Calculated properties

orthorhombic Sr₂Rh₂Zn (Immm, No. 71) by derived from r2SCAN, and from the RPA on the lowest face (on RPBE's orbitals, with r2SCAN's relaxation) => Rice–Thomson ratio μb/γ (b = atomic spacing, γ = RPA surface energy) 8.4
tetragonal NdCo₂B₂ (I4/mmm, No. 139) by derived from r2SCAN, and from the RPA on the lowest face (on RPBE's orbitals, with r2SCAN's relaxation) => Rice–Thomson ratio μb/γ (b = atomic spacing, γ = RPA surface energy) 10.3